Calculated properties

Si$_{7}$Ge in P$\bar{4}$3m, No. 215 was studied in WC, where its isotropic aggregate V$_{S}$ equals 4.669 km/s and its Debye characteristic temperature from elastic data equals 560.5 K.

MgZnSnGeO6 in R3, #146 was studied in GGA-PBEsol, where its isotropic aggregate V$_{S}$ equals 3.575 km/s and its Debye characteristic temperature from elastic data equals 541.8 K.

Within PET-OMat-S (machine-learned potential), MoNb$_{3}$Ta$_{2}$ in P$\bar{3}$m1, No. 164 is found to have an isotropic aggregate V$_{S}$ of 1.454 km/s and a Debye characteristic temperature from elastic data of 188.6 K.

Within MACE-MPA-0 (machine-learned potential), PbSnNb$_{6}$ in Pm$\bar{3}$, No. 200 is found to have an isotropic aggregate V$_{S}$ of 2.600 km/s and a Debye characteristic temperature from elastic data of 322.8 K.

SiGe$_{3}$C$_{4}$ in P$\bar{4}$3m, No. 215 was studied in GGA-PBE, where its isotropic aggregate V$_{S}$ equals 5.481 km/s and its Debye characteristic temperature from elastic data equals 789.6 K.

Within r²SCAN, PdPt3S4 in Fmmm is found to have an isotropic aggregate V$_{S}$ of 1.873 km/s and a Debye characteristic temperature from elastic data of 237.4 K.

Within PET-OMAD-S (machine-learned potential), GaAl$_{3}$P$_{2}$As$_{2}$ in Pm, No. 6 is found to have an isotropic aggregate V$_{S}$ of 3.360 km/s and a Debye characteristic temperature from elastic data of 400.1 K.

AlCu$_{2}$Au in Pmmm, No. 47 was studied in vdW-DF2 (remark: doubtful: it relaxed to a cell whose proportions differ from the given one's by over 8%), where its isotropic aggregate V$_{S}$ equals 1.491 km/s and its Debye characteristic temperature from elastic data equals 201.3 K.

GaAl$_{3}$Ir$_{4}$ in Im$\bar{3}$m, No. 229 was studied in GGA-PBEsol, where its isotropic aggregate V$_{S}$ equals 2.644 km/s and its Debye characteristic temperature from elastic data equals 370.7 K.

Within LDA, Sn$_{2}$ZnMgO$_{6}$ in R3, No. 146 is found to have an isotropic aggregate V$_{S}$ of 3.398 km/s and a Debye characteristic temperature from elastic data of 506.1 K.

Within MACE-MPA-0+D3(BJ) (machine-learned potential), Zn$_{2}$Ag$_{4}$Si$_{2}$S$_{7}$O in P1, No. 1 is found to have an isotropic aggregate V$_{S}$ of 1.798 km/s and a Debye characteristic temperature from elastic data of 224.7 K.

Y2Sc6AlInN10 in P1 was studied in PET-OMAD-S (machine-learned potential), where its isotropic aggregate V$_{S}$ equals 4.890 km/s and its Debye characteristic temperature from elastic data equals 710.0 K.

Within PET-OMat-S (machine-learned potential), Cd$_{3}$ZnAs$_{8}$ in C222, No. 21 is found to have an isotropic aggregate V$_{S}$ of 1.838 km/s and a Debye characteristic temperature from elastic data of 207.1 K.

Within PET-OMat-S (machine-learned potential), Sn$_{3}$GeTe$_{2}$Se$_{2}$ in Cm, No. 8 is found to have an isotropic aggregate V$_{S}$ of 1.562 km/s and a Debye characteristic temperature from elastic data of 165.8 K.

B2 CoFe in Pm$\bar{3}$m, No. 221 was studied in GGA-PBE, where its isotropic aggregate V$_{S}$ equals 3.273 km/s and its Debye characteristic temperature from elastic data equals 482.5 K.

Within GGA-PBEsol, Al$_{2}$In$_{3}$P$_{2}$As$_{3}$ in R3m, No. 160 is found to have an isotropic aggregate V$_{S}$ of 2.692 km/s and a Debye characteristic temperature from elastic data of 306.0 K.

Pd5Pt7Zn2Al2 in I-42m was studied in PET-OMat-S (machine-learned potential), where its isotropic aggregate V$_{S}$ equals 1.899 km/s and its Debye characteristic temperature from elastic data equals 258.3 K.

Cd4S2SeTe in Cm was studied in GGA-PBEsol, where its isotropic aggregate V$_{S}$ equals 1.675 km/s and its Debye characteristic temperature from elastic data equals 185.4 K.

Within MACE-MPA-0 (machine-learned potential), Pb$_{2}$Sn$_{2}$Si$_{4}$C$_{5}$Ge$_{3}$ in Pm, No. 6 is found to have an isotropic aggregate V$_{S}$ of 2.186 km/s and a Debye characteristic temperature from elastic data of 280.1 K.

Within SevenNet-0 (machine-learned potential), Li2Ga2SO3 in Pc is found to have an isotropic aggregate V$_{S}$ of 2.865 km/s and a Debye characteristic temperature from elastic data of 402.1 K.

Within LDA, Ga$_{3}$InSb$_{4}$ in P$\bar{4}$3m, No. 215 (remark: doubtful) is found to have an isotropic aggregate V$_{S}$ of 1.738 km/s and a Debye characteristic temperature from elastic data of 188.8 K.

Within MACE-MPA-0 (machine-learned potential), GaAlBeO$_{4}$ in P2$_{1}$/m, No. 11 is found to have an isotropic aggregate V$_{S}$ of 4.043 km/s and a Debye characteristic temperature from elastic data of 604.0 K.

Within GFN1-xTB (tight binding), Sn3SiGe4 in P-43m is found to have an isotropic aggregate V$_{S}$ of 2.147 km/s and a Debye characteristic temperature from elastic data of 240.3 K.

Within rigid-ion Morse (force field), Li$_{8}$SiGeO$_{8}$ in Amm2, No. 38 is found to have an isotropic aggregate V$_{S}$ of 3.932 km/s and a Debye characteristic temperature from elastic data of 619.6 K.